formula  space group  system  theory  result
ZnAl2As4  Pna21  temperature: 300, bands: hse06, carriers: holes, doping: 19  perturbation theory (r2SCAN)  high-frequency dielectric constant used as input to AMSET 10.0
zirconium diselenide  P-3m1  -  perturbation theory (r2SCAN)  high-frequency dielectric constant used as input to AMSET 10.6
ordered Cd0.75Zn0.25Te  I-42m  temperature: 300, bands: hse06, carriers: electrons, doping: 19  perturbation theory (r2SCAN)  high-frequency dielectric constant used as input to AMSET 7.6
Ba2Mg2GeN4  Ibam  temperature: 300, bands: hse06, carriers: electrons, doping: 19  perturbation theory (r2SCAN)  high-frequency dielectric constant used as input to AMSET 5.8
BaAgTeBr  P4/nmm  temperature: 300, bands: hse06, carriers: electrons, doping: 19  perturbation theory (r2SCAN)  high-frequency dielectric constant used as input to AMSET 6.4
PbSb2O6-type strontium metaantimonate  P-31m  temperature: 300, carriers: electrons, doping: 19  DFT-r2SCAN  high-frequency dielectric constant used as input to AMSET 3.2; low-frequency dielectric constant used as input to AMSET 8.7; effective POP energy 48 meV; longitudinal elastic constant supplied to AMSET 169 GPa
tin(IV) selenide  Pmc21  temperature: 300, bands: hse06, carriers: electrons, doping: 19  perturbation theory (r2SCAN)  high-frequency dielectric constant used as input to AMSET 6.9
ZnGa2GeN4  P-42m  temperature: 300, carriers: holes, doping: 19  DFT-r2SCAN  high-frequency dielectric constant used as input to AMSET 5.6; low-frequency dielectric constant used as input to AMSET 10.0; effective POP energy 87 meV; longitudinal elastic constant supplied to AMSET 338 GPa